DFT results

| Compound | Space group | Functional | Result |
|---|---|---|---|
| Ir2HfSi | Cmcm | DFT (r2SCAN) | formation enthalpy -1.0 eV per atom |
| monoclinic Al2V2O7 | #15 | r2SCAN+U | V_zz(Al) -1.09 ×10²¹ V/m²; η of the EFG at Al 0.71; magnitude of C_Q(Al) 3.86 MHz; highest NQR transition frequency for Al 1.07 MHz; V_zz(V) 5.44 ×10²¹ V/m²; η of the EFG at V 0.59 |
| cubic W2Fe21B6 | #225 | DFT (r2SCAN) | magnitude of the W spin magnetic moment with spin-orbit coupling 0.64 μB; magnitude of the B spin magnetic moment with spin-orbit coupling 0.20 μB; total m_s (with SOC) 46.39 μB per formula unit |
| orthorhombic NaAgHgCl4 | #74 | r2SCAN+rVV10 | electron effective mass along the b axis 0.29 m_0; electron effective mass m_e* along the c direction 0.39 m_0; a-axis electron effective mass 0.41 m_0 |
| monoclinic CoCr3Te8 | #12 | r2SCAN+rVV10 | Co 3d PDOS per atom integrated over occupied states 7.9; occupied Co 3d band center relative to the Fermi level -1.55 eV; Cr 3d PDOS per atom integrated over occupied states 5.0; occupied Cr 3d band center relative to the Fermi level -1.90 eV; Te 5s PDOS per atom integrated over occupied states 1.8; occupied Te 5s band center relative to the Fermi level -11.07 eV |
| monoclinic CmCO | #12 | DFT (r2SCAN) | occupation number n_6d per Cm atom 1.3; centroid of the occupied Cm 6d PDOS (VBM set to zero) -3.08 eV; occupation number n_5f per Cm atom 7.1; centroid of the occupied Cm 5f PDOS (VBM set to zero) -1.20 eV; C 2p PDOS per atom integrated over occupied states 2.8; occupied C 2p band center relative to the valence band maximum -2.42 eV |
| In6MoO12 | R-3 | r2SCAN shifted to the HSE06 gap | n_∞ 2.21; electronic contribution to the dielectric constant 4.87; refractive index at 589 nm 2.31; long-wavelength birefringence 0.063; double refraction for 589 nm light 0.076; Abbe's number 14 |
| orthorhombic Bi3Te | #59 | r2SCAN+rVV10 | D(E_F) with spin-orbit interaction 0.48 per eV per atom |
| rhombohedral Mo3Mn3Si2 | #155 | DFT (r2SCAN) | Mo–Mn nearest-neighbor distance 2.38 Å; Mn–Si nearest-neighbor distance 2.63 Å |
| monoclinic NbPd6Pt2 | #12 | DFT (r2SCAN) | absorptive part of the interband relative permittivity at 0.5 eV 95; absorptive part of the interband relative permittivity at 0.75 eV 71; absorptive part of the interband relative permittivity at 1 eV 56; absorptive part of the interband relative permittivity at 1.25 eV 55; absorptive part of the interband relative permittivity at 1.5 eV 40; absorptive part of the interband relative permittivity at 2 eV 31 |
| Zr2Mn | P-3m1 | DFT (r2SCAN) | hyperbolic spectral bandwidth Δ(ħω) 0.00 eV; average interband contribution to Im(ε) in the 800–2500 nm range 58 |
| hexagonal Cs4I2O9 | #194 | DFT (r2SCAN) | V_zz(I) 10.6 ×10²¹ V/m²; η of the EFG at I 0.00; magnitude of C_Q(I) 176 MHz; highest NQR transition frequency for I 52.9 MHz |
| cubic YZrAl4 | #216 | DFT (r2SCAN) | density of states at the Fermi level 0.30 per eV per atom |
| monoclinic KScP2Se7 | #5 | r2SCAN+rVV10 | m*_DOS (electrons) 1.1 m_0; effective conduction band density of states (300 K) 3e+19 cm^-3; ΔE to next CB 0.40 eV; hole effective mass 1.2 m_0; DOS effective mass m*_DOS (holes) 2.7 m_0; VB effective density of states at 300 K 1.1e+20 cm^-3 |
| orthorhombic BaAg3Al | #63 | DFT (r2SCAN) | modulus of rigidity (G) 16.7 GPa; modulus of elasticity 45.4 GPa; Poisson's ratio ν 0.36; crystallographic density D_x 7.03 g/cm³; bulk modulus of elasticity 52.3 GPa; A^U 1.4 |
| Cs2MgTiTe4 | Fddd | r2SCAN+rVV10 | average volume per atom 41 Å3/atom |
| rhombohedral Zn3InAlO6 | #160 | DFT (r2SCAN) | V_zz(In) 6.05 ×10²¹ V/m²; η of the EFG at In 0.00; magnitude of C_Q(In) 113 MHz; highest NQR transition frequency for In 18.8 MHz; V_zz(Al) -2.53 ×10²¹ V/m²; η of the EFG at Al 0.00 |
| hexagonal YZnGe | #187 | DFT (r2SCAN) | Y 4d projected DOS at the Fermi level (states/eV per Y atom) 0.85; Zn 3d projected DOS at the Fermi level (states/eV per Zn atom) 0.015; Ge 4s projected DOS at the Fermi level (states/eV per Ge atom) 0.005; Ge 4p projected DOS at the Fermi level (states/eV per Ge atom) 0.11 |
| tetragonal ScMg4In5 | #123 | DFT (r2SCAN) | density of states at the Fermi level 0.39 per eV per atom |
| hexagonal Mn4AuGaN2 | #187 | DFT (r2SCAN) | Mn 3d PDOS per atom integrated over occupied states 5.4; occupied Mn 3d band center relative to the Fermi level -3.41 eV; Au 5d PDOS per atom integrated over occupied states 9.7; occupied Au 5d band center relative to the Fermi level -4.90 eV; Ga 4s PDOS per atom integrated over occupied states 1.3; occupied Ga 4s band center relative to the Fermi level -6.57 eV |
| monoclinic La4AsSe2S | #10 | r2SCAN+rVV10 | La–S nearest-neighbor distance 2.96 Å; La–As nearest-neighbor distance 2.99 Å; La–Se nearest-neighbor distance 3.06 Å |
| orthorhombic Sr2Pd2ZnGa | #72 | DFT (r2SCAN) | mean Bader charge on strontium atoms 1.31 e; mean Bader charge on palladium atoms -1.42 e; mean Bader charge on zinc atoms 0.06 e; mean Bader charge on gallium atoms 0.16 e |
| CrNi2Ir2 | Immm | DFT (r2SCAN) | Ni–Ir nearest-neighbor distance 2.52 Å; Cr–Ir nearest-neighbor distance 2.61 Å |
| rhombohedral Cs4BeSb2 | #166 | r2SCAN+rVV10 shifted to the HSE06 gap | n_∞ 2.28; electronic contribution to the dielectric constant 5.19; refractive index at 589 nm 2.86; long-wavelength birefringence 0.290; double refraction for 589 nm light 0.734; energy at which direct absorption first reaches 1 per micrometre 2.11 eV |